Calculated properties

* ordered W₀.₇₅Mo₀.₂₅S₁.₅Te₀.₅ [Pm, no. 6]: r2SCAN+D3(BJ) calculated band gap 0.74 eV
* Cd₂Mg₃ZnO₆ [Cm, no. 8]: MACE-MPA-0 (machine-learned potential) isotropic aggregate V_S 2.594 km/s, Θ_D (elastic) 363.6 K
* rock salt lithium bromide (001) surface [Fm3̄m, no. 225], 8.1 Å film: DFT (PBEsol) surface energy 0.15 J/m²
* GaAl₂As₂P [P3m1, no. 156]: LAK calculated minimum direct band gap 2.298 eV